AmI₂Se₂ (space group P1̄, triclinic) by r2SCAN+rVV10 → calculated monolayer bandgap E_g 0.00 eV, calculated energy gap in the semiconducting spin channel of a single layer 2.83 eV